DFT results

Sc2O2S in P-3m1 was studied in N12, where its bulk modulus B equals 151 GPa.

Within PET-OMAD-S (machine-learned potential), chalcopyrite AgGaSe2 in I-42d is found to have a bulk modulus B of 57 GPa. Experimentally, AgGaSe2 (I-42d) has a bulk modulus of 65 GPa (chalcopyrite).